Computed values

formula; symmetry; case; method; remark; result; observed
cubic TaTi intermetallic; #221; -; DFT-r2SCAN; -; density of states within about 0.4 eV of the Fermi level 1.761 states/eV per atom; -
tetragonal NaLaTi₂O₆ (sodium lanthanum titanium oxide); #123; -; DFT-r2SCAN; -; volume 11.7 Å³ per atom; -
monoclinic InGaAlP₃ (indium gallium aluminum phosphide); #8; (010) slab, 4.0 Å thick film; LAK; -; ionization energy 6.02 eV; -
trigonal Al₅BN₄P₂; #156; neutral Al_P center (3-fold site), cell size N_atoms = 36; DFT (LDA); -; density of states within about 0.4 eV of the Fermi level 0.126 states/eV per atom; -
W2MoGe2Si4; Imm2; (010) surface, 9.8 Å film; DFT-r2SCAN; -; calculated band gap 0.00 eV; -
orthorhombic Hf₃Co₂Ge₃ (hafnium cobalt germanide); #63; (001) slab, 13.2 Å thick film; SevenNet-l3i5 (machine-learned potential); -; surface energy 1.36 J/m²; -
cubic EuTe (europium telluride); #225; (001) slab, 9.6 Å thick film; revPBE; doubtful: it includes the strain energy of another functional's geometry; surface energy 0.15 J/m²; -
fluorite-type NiSi₂; -; -; optB88-vdW; doubtful: it includes the strain energy of another functional's geometry; formation energy -0.24 eV per atom; formation enthalpy -86.5 kJ/mol (298 K)